We ran r²SCAN on the Σ31 (651)[-111] symmetric tilt grain boundary in fcc Cu (remark: not checked against measurements) and found that its work of separation is 2.97 J/m².

We ran r²SCAN on Ru migration by the vacancy mechanism in Ti2AlN [P63/mmc] (on Al's site, paired with a vacancy of Al) and found that its Bader charge of Ru (at the transition state) is -2.04 e, its magnetic moment of Ru (at the transition state) is 0.0 μB, its relaxation volume (at the transition state) is -2.6 Å³, its shortest Ru-Ti distance (at the transition state) is 2.46 Å and its shortest Ru-Al distance (at the transition state) is 2.52 Å.

We ran HSE06//r2SCAN+rVV10 on the reaction HCl(g) → HCl(surface, split or whole) on initially clean amorphous InGaZnO4 after adsorption of 0.9 HCl/nm² (1.16 nm² supercell) (remark: not checked against measurements; one patch of a glass that a learned potential made) and found that its mean reaction energy (from zero up to this coverage) is -2.36 eV.

We ran PBEsol on Si vacancy in CaSi2 [R-3m] (remark: the same calculation in r2SCAN missed its lab check on diffusion in compounds; a lower path may exist) and found that its migration barrier (along c) is 4.33 eV and its activation energy of diffusion, formation plus migration (along c, stoichiometric crystal at 300 °C) is 5.41 eV.

We ran HSE06 on r2SCAN geometries on an O atom (bonded to 1 Ga and 3 Zn; to 4 Zn without the defect; 3.63 Å from the defect) at an O vacancy holding one H (charge +1; as H on metal; the missing O was bonded to 1 Ga and 3 Zn; nearest metals Zn at 1.7 Å, Zn at 1.8 Å, Zn at 2.6 Å, Ga at 3.2 Å and Ga at 3.2 Å) in amorphous Ga-Zn oxide (Ga:Zn = 1:1) (remark: such values missed their lab check; a learned potential made the glass; includes a lasting rearrangement of the glass) and found that its quadrupole coupling C_Q of ¹⁷O is 1.18 MHz.

We ran r2SCAN on r2SCAN+rVV10 geometries on the adsorbed product of the step O-H* + Zr(NEtMe)4 → O-Zr(NEtMe)3* + HNEtMe on α-cristobalite SiO2(101) with 4.9 single silanols per nm² (coverage 0.61 per nm²) (remark: the product may have lower forms) and found that its shift of the vacuum level by the adsorbate (relative to the adsorbate-free surface) is -0.47 eV.

We ran r2SCAN+rVV10 on interstitial Mn in alpha-GeTe [R3m] and found that its Bader charge of the Mn atom (defect charge +2) is 0.87 e and its Bader charge of the Mn atom (defect charge +1) is 0.77 e.

When the gas-phase DEA channel Bi(NH2)3 + e⁻ → Bi(NH2)2⁻ + NH2 is calculated with r2SCAN-D4//ωB97X-D3(BJ) (remark: not checked against measurements), the thermochemical threshold energy at 0 K is 1.34 eV.